Compound; Symmetry; System; Theory; V/N [A^3/atom]
rhombohedral ordered Sn0.6Si0.4; R-3m; (0001) plane strained biaxially by -2%; r²SCAN; 27.9